Calculated properties

Within DFT-r2SCAN, an O atom (bonded to 1 In and 2 Ga; 2.73 Å from the defect) (the lower in coupling of 2 such) at an O vacancy holding two H (charge +2; as one H on metal and a hydroxyl; the missing O was bonded to 1 In, 2 Ga and 1 Zn; nearest metals Ga at 1.8 Å, Ga at 2.3 Å, In at 2.4 Å, Zn at 2.8 Å and Ga at 3.4 Å) in amorphous 2:3:1 indium-gallium-zinc oxide (remark: such values missed their lab check; a learned potential made the glass) is found to have a ¹⁷O NMR quadrupolar coupling parameter C_Q of 3.55 MHz and an EFG tensor asymmetry of 0.48.

HF attack on Si(OH)₃-CH₂SiH₃ (a cluster representing SiC or SiCO) in water leading to Si–C cleavage (6 further explicit waters, etchant at 1 mol/L, dissociative path) was studied in PBE0-D3(BJ)/SMD//B3LYP-D4 (remark: this method missed its lab check; no saddle was found, so a constrained structure stands in for it), where its Gibbs free energy of the third transition state (Si–F bond formation with 2 H transfers) relative to the separated reactants at 25 °C equals 145.0 kJ mol⁻¹.

Within r²SCAN+rVV10//rev-vdW-DF2, CHC adsorbed on Mo/Si-terminated tetragonal MoSi2(110) (remark: the same calculation in rev-vdW-DF2 missed its lab check) is found to have a formation energy relative to CH₄(g) and H₂(g) of 2.93 eV.

hydrogen in-diffusion at Mo(111) (1.9 H atoms/nm², from its most stable site up to 2.15 Å deep to that 2.15 to 4.3 Å deep) was studied in RPBE on rescaled rev-vdW-DF2 geometries (remark: the same calculation in rev-vdW-DF2 missed its lab check), where its overall electronic energy barrier (w/o ZPVE) equals 0.22 eV.

Within DFT-r2SCAN, cubic AlCo (No. 221) (under a constant hydrostatic pressure of 8 GPa, in tension along [111], other stresses relaxed, stress and strain counted from the hydrostatic state) (remark: run without spin, though a magnetic state lies lower at the highest stress) is found to have a length of the most stretched Co–Al bond at 27.5% tensile strain of 3.075 angstrom, a length of the most stretched Co–Al bond at 30% tensile strain of 3.136 angstrom and a length of the most stretched Co–Al bond at 32.5% tensile strain of 3.196 angstrom.

Within DFT-r2SCAN, an unsupported 0.68-nm-thick nanosheet with (112) faces, made of tetragonal AsNb (No. 109) (6 atomic layers, unlike faces with the top one Nb-terminated, with 3.2 Cl atoms/nm² adsorbed in an ordered layer on the top face) (remark: magnetic here, unlike the bulk, perhaps spuriously) is found to have a relaxed interlayer spacing d_1,2 (layers numbered from the top) of 0.148 angstrom, a relaxed interlayer spacing d_2,3 (layers numbered from the top) of 2.014 angstrom and a relaxed interlayer spacing d_3,4 (layers numbered from the top) of 0.372 angstrom.

A Ga atom (bonded to 5 O; 3.27 Å from the defect) (the higher in coupling of 2 such) at an O vacancy (charge 0; the missing O was bonded to 3 Ga; nearest metals Ga at 1.5 Å, Ga at 1.5 Å, Ga at 2.4 Å, Ga at 2.9 Å and Ga at 3.3 Å) in amorphous ternary oxide containing gallium and zinc in a mole ratio of 5 to 1 was studied in LAK on r²SCAN geometries (remark: such values missed their lab check; a learned potential made the glass), where its ⁷¹Ga C_Q equals 21.1 MHz.

an N dangling bond (backed by two Si) with O in place of the N near the interface of Si3N4 on the polar faces of GaN (2.5 Å into the amorphous Si3N4 from interface 2, the N face, (000-1), of GaN against Si3N4) was studied in DFT-HSE06 (remark: one site in one model; the glass itself may hold the carrier; its depth differs with its charge; this method missed its lab check), where its (+1/0) charge transition level above the VBM of GaN equals 0.80 eV.

BaZrO₃ (perovskite, 8 f.u.) with H interstitial (×2) and Ba vacancy (×1) defects (lowest arrangement found, stress-free, space group Pmm2, pseudocubic axes a ≤ b ≤ c) was studied in DFT (LDA) (remark: not checked against measurements), where its cell parameter a equals 4.119 angstrom, its unit cell parameter b equals 4.143 angstrom, its c lattice parameter equals 4.169 angstrom, its V/f.u. equals 71.14 Å^3 and its average bond angle at anions shared by neighboring octahedra equals 166.7 degrees.

Within rev-vdW-DF2, an ordered monolayer of the thiol C6H6S (R-SH → RS* + ½ H2, R = phenyl) on adsorbate-free Cu(110) surface (4.46 molecules per nm², 2 per cell) (remark: without the metal adatoms that real thiolates bind) is found to have a number of adsorbate–surface bonds averaged over the molecules of 2 per molecule and a mean d(S_mol–Cu_surf) of 2.27 angstrom.

Li on Zr's site in ZrSiO4 (I41/amd) was studied in DFT-HSE06, where its max. stable charge state q equals 1 e and its q_min (lowest stable charge state) equals -3 e.

Within rev-vdW-DF2, Rh(C2H4)2Cp adsorbed on Rh(211) precovered with 7.3 CO per nm² (1.78 nm² cell) is found to have a shortest Rh(adsorbate)–Rh(surface) bond length of 2.78 angstrom, a shortest interfacial C–Rh bond, adsorbate C to surface Rh of 2.12 angstrom, a maximum Rh-C bond length within the adsorbate of 2.20 angstrom and a longest C–C bond in the adsorbed species of 1.48 angstrom.